First-principles data

compound; symmetry; system; method; remark; result
zinc-blende boron nitride; -; N vacancy defect paired with a substitutional O impurity at the N site; HSE06 hybrid DFT; "O_N–v_N can rearrange into a lower defect; v_N can rearrange into a lower defect"; "Eb for O_N⁺ + Vac_N⁺ ⇌ (O_N-Vac_N)²⁺ (> 0 is attractive) -0.73 eV; Eb for O_N⁺ + Vac_N⁻ ⇌ (O_N-Vac_N)⁰ (> 0 is attractive) 2.56 eV"
orthorhombic BaCaV₂O₇; Pnma; (100) slab, terminated by O over Ba; r2SCAN meta-GGA; -; out-of-plane displacement of outer oxygen atoms (positive away from the slab centre) 0.06 Å